crystal, space group, system, method, remark, result
W substituting for Sc at the coincidence interface of Al3Sc(111) with Ru(0001), -, "one solute atom per 0.87 nm², matched at 3:13 surface cells, rotated by 16.1°, Ru strained by 2.7% and 2.7%", RPBE, "not checked against measurements; an idealized interface, with no sites tried inside the Ru", solute segregation energy to the energetically preferred site from a substitutional site in bulk Al3Sc (negative if bound) -1.18 eV
pristine surface of amorphous Al2O3, -, "surface Al atom (bonded to 5 O; 2.5 Å below the adsorbate-free surface's top heavy atom) beside reacted ZnEt2 (split into C2H5Zn (on O) and C2H5 (on Al)), surface coverage 0.90 nm⁻²", PBEsol ΔSCF on r2SCAN+rVV10 geometries, "its lab check passed, but had no case like this; one small patch, and a learned potential made the glass; other products may be lower", Al 2p3/2 chemical shift referenced to the substrate's own Al 2p3/2 line 0.48 eV
pristine copper (111) substrate, -, "C atom (bonded to 3 H and Si) of intact adsorbed SiMe(NMe2)3, surface coverage 1.14 nm⁻²", PBEsol ΔSCF on r2SCAN+rVV10 geometries, not checked against measurements; the hole is probably overscreened in this small cell, "core-level C 1s binding-energy shift (relative to C bonded to 3 H and Si in gaseous SiMe(NMe2)3, after adding the adsorbate-free surface's work function) 0.02 eV"
AlTa2C, P63/mmc, Rh interstitial migration, r²SCAN, -, magnetic moment of Rh at the transition state 0 Bohr magnetons; relaxation volume at the saddle point 13.1 Å^3; closest Rh-Al contact in the saddle-point configuration 2.27 Å; closest Rh-Ta contact in the saddle-point configuration 2.54 Å
amorphous phase of InGaZnO4 (3 K/ps quench), -, "O atom (bonded to 1 In, 1 Ga and 1 Zn; 3.65 Å from the defect) at an O vacancy (charge +2; the missing O was bonded to 1 In and 1 Ga; nearest metals In at 2.3 Å, Zn at 2.9 Å, Ga at 3.1 Å, In at 3.2 Å and In at 3.3 Å)", LAK on r2SCAN geometries, such values missed their lab check; a learned potential made the glass; includes a lasting rearrangement of the glass, ¹⁷O QCC (C_Q) -3.12 MHz
monoclinic HfO2, P21/c, "C on O's site next to Zr on Hf's site, charge +1, spin 1/2, on the O site with 3 Hf at a mean 2.08 Å, about C1 symmetry, nucleus: Zr with 6 O at 2.08 to 2.22 Å and 1 C at 2.14 Å, part of the defect, 2.14 Å from the atom with the most spin", HSE06, the isotropic part is numerically unsure by about 3 MHz; the isotropic part lacks core polarization, isotropic component of the ⁹¹Zr hyperfine tensor -4.01 MHz
a 3-atom W cluster on bare GaN(10-10), -, "lowest form found, unreacted with the surface", r2SCAN+rVV10, this method missed its lab check; the intact adatom is only metastable, Eb = [n E_adatom/slab − E_cluster/slab − (n − 1) E_slab]/n 1.01 eV
"amorphous multicomponent oxide with In, Ga and Zn cations in a mole ratio of 3:2:1", -, "Ga atom (bonded to 4 O; 3.95 Å from the defect) at an O vacancy (charge +2; the missing O was bonded to 1 In, 1 Ga and 2 Zn; nearest metals In at 2.2 Å, Zn at 2.3 Å, Ga at 2.5 Å, Zn at 2.6 Å and In at 3.6 Å)", HSE06 on r2SCAN geometries, such values missed their lab check; a learned potential made the glass; includes a lasting rearrangement of the glass, C_Q(⁷¹Ga) 13.2 MHz
wurtzite aluminum nitride, -, "Li-Mg pair (Li_{Al}–Mg_{Al}), charge 0, spin 3/2, about Cs symmetry, nucleus: Li with 4 N at 1.97 to 2.12 Å, part of the defect, 1.97 Å from the atom with the most spin", PBEsol on HSE06 geometries, -, contact hyperfine coupling to the lithium-7 nucleus -4.63 MHz; anisotropic ⁷Li hyperfine constant b (A∥ = a + 2b) -0.98 MHz; CQ(⁷Li) 0.08 MHz; Voronoi spin population of the atom 0.093 electrons
H3O⁺-mediated Ge–Si bond hydrolysis in GeH2(OH)–SiH3 (SiGe cluster model) in aqueous solution, -, "reactants plus 3 explicit H2O, etchant conc. 1 M, direct non-adduct route", ωB97M-V/SMD//B3LYP-D4, "this method missed its lab check; probably too high, as the hydronium must stay beside the bond", "electronic energy of the entrance-channel complex relative to the separated-reactant asymptote -41.6 kJ/mol; transition-state electronic energy relative to separated reactants, Ge-O bond making, Ge-Si scission and 4 H transfers 142.4 kJ/mol; ΔE_elec of the product complex vs. separated reactants -51.0 kJ/mol"
the first transition state in the aqueous cleavage of the Si-N bond of Si(NHSiH3)(OH)2-NHSiH3 (a cluster model of silicon nitride) by OH⁻ with N(CH3)4⁺, -, "3 further explicit waters, etchant at 1 mol/L, its parts already together, associative path; at this point: Si-O forms", ωB97M-V/SMD//B3LYP-D4, -, "WBI of the Si–N bond to the leaving group 0.75; IAO atomic charge at the Si centre 1.81 e; leaving N atom charge (IAO) -1.19 e; WBI(Si–O, forming) 0.14"
splitting of surface-bound N2H4 into 2 surface-bound NH2 fragments on the (211) face of iridium already carrying 1.8 CH2CHCH2 per square nanometer, -, slab cell with a surface area of 1.09 nm², rev-vdW-DF2, this method missed its lab check on clean surfaces' barriers, "transition-state energy relative to the adsorbed reactant 0.23 eV; Ea of the reverse step, with the products adsorbed apart as the reference 2.72 eV; difference in gas-referenced transition-state energy between the covered and clean surfaces (covered − clean) 0.54 eV"
α-germanium selenide, -, Ag interstitial (Ag_{i}), r2SCAN+rVV10, -, "shortest Ag–Ge bond length, q = +1 2.45 Å; shortest Ag–Ge bond length, q = -1 2.45 Å"
cyclo[CCCHCH(O)CH] adsorbed on Rh(100), -, -, r2SCAN+rVV10//rev-vdW-DF2, the same calculation in rev-vdW-DF2 missed its lab check, "ΔE_form with H2O, CH4 and H2 gases as the energy reference 6.32 eV"
amorphous SiO2 surface bearing 1.4 free OH groups per square nanometer, -, "etch step (*O)3Si(OH) + HF(g) → (*O)3SiF + H2O(g) (HF replacing OH), Si center with Si-O distances of 1.62, 1.64, 1.64 and 1.66 Å before reaction, 1.62 Å bond cleaved, 1.45 nm² simulation cell", r2SCAN+rVV10, "one patch of a glass that a learned potential made; one site of one small amorphous model; the surface is metastable, as it has a lower form", zero-point vibrational energy (ZPVE) correction to the pre-reaction adsorption energy 0.08 eV
bare β-Si3N4(0001), -, "F atom (in F2S; bonded to S; F-S 1.54 Å) of reacted SF6 (split into F2S (on N) and 4 × F (on Si)), coverage 0.67 per nm²", PBEsol ΔSCF on r2SCAN+rVV10 geometries, "not checked against measurements; the surface is metastable, as it has a lower form; other products may be lower", F 1s BE shift (reference: F attached to S in SF6 vapor) -1.26 eV
otherwise hydrogen-covered silicon (110) face, -, "those unreacted Si-H bonds that were held in place (8 per cell) around the step PH3(g) → PH2* + H* (at two bonded surface atoms (bare Si and bare Si)), 1.3 nm² per periodic cell", finite-field PBEsol, not checked against measurements; each bond is taken as a local mode, total IR intensity of their stretching modes before the reaction step (electric field normal to the surface) 57 km/mol
zinc blende gallium arsenide, -, "Be-vacancy pair (Be_{Ga}–V_{As}), net magnetization 1 μB (q = -1), 0 μB (q = -2)", r²SCAN, one charge is never the lowest (negative U); the pair isn't bound at some charges; one vibration describes it poorly; such values missed their lab check, "Huang–Rhys factor on the q = -1 potential energy surface, starting from the q = -2 structure 41; effective phonon energy ħΩ in charge state -1, along the -1/-2 configuration coordinate 8 meV; Huang–Rhys factor on the q = -2 potential energy surface, starting from the q = -1 structure 35; effective phonon energy ħΩ in charge state -2, along the -1/-2 configuration coordinate 13 meV; full width at half maximum of the emission band at 0 K for hole capture at charge -2 0.11 eV"
amorphous ternary oxide containing gallium and zinc in a mole ratio of 1 to 5, -, "H atom (neighbours Zn at 1.77 Å (which has 4 O), Zn at 1.78 Å (4 O); nearest O at 2.58 and 2.59 Å) at interstitial H (charge -1; as H on metal; nearest metals Zn at 1.8 Å, Zn at 1.8 Å, Zn at 2.6 Å, Zn at 2.8 Å and Zn at 2.8 Å)", HSE06 on r2SCAN geometries, "such values missed their lab check, which had only other elements; a learned potential made the glass; usually not the lowest form at this charge", nuclear quadrupole coupling constant C_Q of ²H 0.055 MHz; EFG asymmetry parameter η 0.11
Al2O3 layer on the (0001) surface of Al0.25Ga0.75N, -, "O vacancy (charge 0; 1.7 Å into the amorphous Al2O3 from the interface at the N face (000-1) of Al0.25Ga0.75N; nearest its centre are H at 0.4 Å, Al at 1.9 Å and Al at 2.0 Å) in a stack", PBEsol on HSE06 geometries, atoms' shifts narrowly missed their lab check; one small model of the interface; the glass has partly ordered; atoms move off their sites; a bond of the stack has broken, "initial-state Al 2p binding energy shift due to the defect, for a single atom 1.9 Å from the defect centre 0.54 eV; initial-state Al 2p binding energy shift due to the defect, for a single atom 2.0 Å from the defect centre 0.46 eV; initial-state O 1s binding energy shift due to the defect, for a single atom 2.3 Å from the defect centre 0.75 eV; initial-state Al 2p binding energy shift due to the defect, for a single atom 2.4 Å from the defect centre 0.12 eV; initial-state O 1s binding energy shift due to the defect, for a single atom 2.4 Å from the defect centre 0.85 eV; initial-state O 1s binding energy shift due to the defect, for a single atom 2.7 Å from the defect centre 0.35 eV"
amorphous ternary oxide containing indium and gallium in a mole ratio of 1 to 5, -, "O atom (bonded to 3 Ga; 2.91 Å from the defect) at an O vacancy holding one H (charge -1; as H on metal; the missing O was bonded to 1 In and 2 Ga; nearest metals Ga at 1.3 Å, Ga at 1.8 Å, In at 2.4 Å, Ga at 3.1 Å and Ga at 3.6 Å)", r²SCAN, "such values missed their lab check; a learned potential made the glass; the structure isn't a minimum in HSE06; it may ionize in a larger cell; metals trap two of the electrons, and in HSE06 such forms are almost never as stable as charge +1", ¹⁷O QCC (C_Q) 5.74 MHz; EFG asymmetry parameter η 0.29
single Bi adatom at a close-packed step of Ni(100), -, -, r2SCAN+rVV10, this method missed its lab check on metal adatoms, "adsorption energy of the adatom attached to the step from the lower terrace, free-atom reference (negative = bound) -4.537 eV"
Ta2Si (ditantalum silicide), I4/mcm, "freestanding [110]-oriented nanowire, 0.84 nm in diameter,, Ta20Si10 per period, 30 atoms in total", r²SCAN, "partly reconstructed from the ideal cut; magnetic here, unlike the bulk, perhaps spuriously; another spin state competes", "largest atomic moment, m_max 0.19 Bohr magnetons; lowest signed atom-resolved magnetic moment (positive along the largest moment) -0.03 Bohr magnetons; sum of local magnetic moments per 30-atom cell 0.87 Bohr magnetons"
pristine (0001) facet of Ru, -, "ordered monolayer of the phosphonic acid C6H2F5O3P (R-PO(OH)2 → RPO3H* + ½ H2, R = pentafluorophenyl), packing density 2.65 molecules/nm², 1 per supercell", rev-vdW-DF2, this kind of calculation missed its lab check, "molecular layer thickness, taken as the vertical distance from the uncoated surface's top atom to the layer's top atom, H not counted 8.7 Å"